Computed values

Ge_Si in Ti5Si3(0001) (Si/Ti-terminated, site depth 2.6 Å) | rev-vdW-DF2 | height of Ge relative to the top atomic plane of the clean surface -2.58 Å | off-site displacement of Ge 0.02 Å | r(Ge–nearest Ti) 2.60 Å | r(Ge–nearest Si) 3.01 Å | Bader charge on Ge -1.55 e | max. host atom displacement 0.03 Å